Simulation summary

- trigonal Ag₄Li₄PtSn₃ [P31m]: DFT-r2SCAN density 8.06 g/cm³, energy above competing phases 36 meV/atom, cohesive energy 3.10 eV/atom, states at Fermi level 0.24 per eV per atom